Simulation summary

vacuum-separated Hf0.5Zr0.5O2 (111) slab containing 4 cation planes and constructed from the non-centrosymmetric orthorhombic structure (space group Pca2_1), P ∥ c, alt. Hf/Zr planes, 1×2 cell, 1 O²⁻ per 91 Å² relocated from (−) face to (+) face; r2SCAN+rVV10 (remark: not checked against measurements); average M–O_2c bond length on the negative polar face: 2.01 Å; average Bader charge of O bonded to 2 cations at the negative polar face: -1.27 e; average M–O_3c bond length on the negative polar face: 2.16 Å; average Bader charge of O bonded to 3 cations at the negative polar face: -1.34 e; average M–O_4c bond length on the negative polar face: 2.18 Å; average Bader charge of O bonded to 4 cations at the negative polar face: -1.34 e
a free-standing (011) film of 8 cation layers cut from monoclinic (P21/c) HfO2, 1×2 cell, bare; r2SCAN+rVV10 (remark: not checked against measurements); mean cation–O bond length for 2-coordinate O at the surface: 1.97 Å; average q_Bader of surface O bound to 2 cations: -1.22 e; mean cation–O bond length for 3-coordinate O at the surface: 2.11 Å; average q_Bader of surface O bound to 3 cations: -1.32 e
vacuum-separated ZrO2 (101) slab containing 8 cation planes and constructed from the non-centrosymmetric orthorhombic structure (space group Pca2_1), polar c axis, +1.5% in-plane biaxial strain, 1 OH⁻ on the P+ face and 1 H⁺ on the P− face per 38 Å²; r2SCAN+rVV10 (remark: not checked against measurements); mean d(M–O_2c) at the P⁺ surface: 1.99 Å; average Bader charge of O_2c on the P+ surface: -1.23 e; mean d(M–O_3c) at the P⁺ surface: 2.13 Å; average Bader charge of O_3c on the P+ surface: -1.31 e; d_avg(OH–cation) for 1-coordinate OH at the positive polar surface: 1.95 Å; mean Bader charge on OH bonded to 1 cation at the positive polar face: -0.63 e